When a (010) slab of BiIn3Se6 in P21/m, No. 11 (slab thickness = 4.1 Å) is calculated with HSE12, the IP is 6.43 eV.
When a substitutional Ta impurity at the Ir site in Cu3Au-type NbIr3 (site fraction 1/24) is calculated with DFT-r2SCAN, the D(E) averaged from about 0.4 eV below to about 0.4 eV above EF is 0.428 states/eV per atom.
We ran DFT-r2SCAN on a substitutional Co impurity at the Zn site (site 2 of 3) in Ba2Zn4In3Sn in C222, No. 21 (site fraction 1/12) (remark: doubtful) and found that its ΔE_sub is 1.06 eV.
We ran SevenNet-0 (machine-learned potential) on LaU3As4 in Pm-3m, No. 221 and found that its bulk modulus B0 is 79 GPa.